Formula	System	Method	N Bader charge q (ground state) [e]	N Bader charge variation ΔQ with respect to the perfect lattice [e]
gallium nitride GaN	substitutional Pb on the Ga site (Pb_Ga), charge +1, atom: N with 3 Ga at 1.96 Å and 1 Pb at 2.14 Å, 2.1 Å from the defect	r2SCAN meta-GGA	-1.50	0.11